- TiSi₂/Si(001) Schottky contact: DFT (r2SCAN) interfacial energy σ 1.54 J/m^2
- a-HfSiO₄–Nb₃Be interface: r2SCAN with HSE06 band edges (remark: a learned potential made the glass; doubtful) Schottky barrier Φ_p 4.66 eV
- ordered Bi₂Se₁.₅S₁.₅ in No. 160, (0001) surface plane: r2SCAN+D4 surface formation energy 0.12 J/m^2
- MoTe₂ bilayer: r2SCAN+rVV10 (remark: this method failed a lab check: work of separation) energy per unit area required to separate the layers 0.359 J/m^2
- Ti₂O(101̄0) (P3̄m1)/Hf(101̄1) (P6₃/mmc) interface, coincidence cell 2: r2SCAN+rVV10 work per unit area to separate the interface into two free surfaces 4.16 J/m^2, minimum atom–atom distance between film and substrate 2.75 angstrom, ΔΦ (Ti₂O relative to Hf) -0.275 eV
- Bi(0001) on HfO2(110) (polar orthorhombic hafnia structure): r2SCAN+rVV10 (remark: this method failed a lab check: a work of adhesion's change between two substrates) reversible work per unit area to separate the interface into two free surfaces 0.560 J/m^2, adhesion energy W_ad (capped at twice the metal's surface energy) 0.557 J/m^2, Young's contact angle 37.6 °
- BaMoO₃(111) (Pm3̄m)/MoSe₂(0001) (P6₃/mmc) interface: r2SCAN+rVV10 minimum atom–atom distance between film and substrate 2.55 angstrom, interface dipole Δ -0.372 eV
- F-43m CdSe(110) on F-43m CuCl(110): r2SCAN+rVV10 work per unit area to separate the interface into two free surfaces 0.277 J/m^2, minimum atom–atom distance between film and substrate 2.32 angstrom, interface dipole Δ -0.491 eV